Calculated properties

formula & symmetry & system & method & result \\
\hline
ZnPt₂Ru & P4/mmm & - & HSE12s & density of states within about 0.2 eV of the Fermi level 0.614 states/eV per atom; mean Fermi velocity 5.099 10⁵ m/s \\
MgScTiCSn & Pmmm & under uniaxial strain of +0.75% in the [010] direction & DFT-LDA & volume 16.2 Å³ per atom \\